Crystal	Method	Relaxation energy of the first electron [eV]	Optical depth of the first electron [eV]	Correlation energy U [eV]	Binding energy [eV]
vacant triply coordinated oxygen site next to one Si and one Sc atom in ZrO$_{2}$ with Δμ(O) set to −3 eV	HSE06	0.988	1.72	-0.665	1.72